Simulation summary

* a-InGaZnO4, Zn atom (bonded to 4 O; 2.62 Å from the defect) at an O vacancy holding one H (charge +1; as H on metal; the missing O was bonded to 1 Ga and 3 Zn; nearest metals Zn at 1.8 Å, Zn at 1.9 Å, Zn at 2.6 Å, Ga at 3.0 Å and In at 3.4 Å): HSE06 on r2SCAN geometries (remark: such values missed their lab check; a learned potential made the glass) ⁶⁷Zn quadrupolar coupling constant C_Q -23.6 MHz